compound	symmetry	case	functional	result	measured
CaMg3O4	Imm2	-	DFT (r2SCAN)	crystallographic density Dx 2.97 g/cm^3; energy relative to competing phases 163 meV/atom; cohesion energy 5.19 eV/atom	-
Co₄GaGe₃	No. 146	(101̄1) face	DFT (r2SCAN)	specific surface energy 1.41 J/m2	-
LiClO4	Cmcm	-	r2SCAN+rVV10	crystallographic density Dx 2.68 g/cm^3; energy relative to competing phases 64 meV/atom; cohesion energy 3.05 eV/atom	LiClO4 (Pnma): density 2.429 g/cm³
MgCuSn	F-43m	gap: HSE06, wavelength: 193, period: 100, width: 30, height: 150	PBEsol, with independent particles	193 nm refractive index (RI) of the film 0.73; film extinction coefficient at 193 nm 1.82	-
orthorhombic ZnTa₂O₆	-	-	r2SCANh	calculated Eg^dir 4.47 eV; calculated band-gap energy (incl. SOC) 4.34 eV; crystallographic density Dx 8.58 g/cm^3; energy relative to competing phases -19 meV/atom	band gap 4.36 eV
Pd₁₃Te₂	No. 2	-	DFT (r2SCAN)	heat of formation -0.15 eV/atom	-
ZnMnTeO₆	No. 163	-	r2SCAN+U	heat of formation -1.53 eV/atom	-
InAs₂Se₆	No. 15	(101̄) face	r2SCAN+rVV10	work function Φ 5.75 eV	-
AuSbSe	No. 29	temperature: 300	r2SCAN+rVV10	lattice thermal conductivity along the c axis at 300 K (BTE, r2SCAN) 4.08 W m⁻¹ K⁻¹	-
Ca₄HfN₄	No. 2	-	hybrid DFT (HSE06)	calculated Eg^dir 2.27 eV; calculated band-gap energy (incl. SOC) 2.14 eV; crystallographic density Dx 4.34 g/cm^3; energy relative to competing phases -13 meV/atom	-
wurtzite CdO	-	-	DFT (r2SCAN)	κ_lat along the a axis at 300 K from the phonon Boltzmann equation in r2SCAN 11.97 W m⁻¹ K⁻¹; lattice thermal conductivity along the b axis at 300 K (BTE, r2SCAN) 11.97 W m⁻¹ K⁻¹; lattice thermal conductivity along the c axis at 300 K (BTE, r2SCAN) 17.42 W m⁻¹ K⁻¹; Λ at κ_cum/κL = 0.5 (r2SCAN phonon BTE, 300 K) 23.9 nm; lattice contribution to the thermal conductivity at 300 K (directional average, single isotope per element, r2SCAN + BTE) 14.17 W m⁻¹ K⁻¹; 4-phonon to total scattering rate ratio for heat-carrying modes (phonon BTE, r2SCAN, 300 K) 17.0 %	-
LiMg₂InTe₄	No. 121	-	AMSET without the carriers' screening of phonons (r2SCAN's bands fitted to HSE06's, with spin-orbit coupling)	relative contribution of polar optical phonons to hole scattering in the pure crystal at 600 K 92 %; ratio of the maximum p-type power factor along the best axis to the worst-axis power factor at the same carrier concentration (AMSET, 600 K) 1.0; maximum p-type power factor along the best axis at 600 K from AMSET 9.7 μW/(cm K²); AMSET-predicted p-type electrical conductivity at a carrier density of 10¹⁹ cm⁻³ and T = 600 K 17 S/cm; hole drift mobility μ computed using AMSET at a carrier density of 10¹⁹ cm⁻³ and 600 K 11 cm2/V·s	-